With PBEsol+D3(BJ), we obtain for Cs2Ca2Br5Cl (Amm2) an energy of formation of -2.58 eV/atom.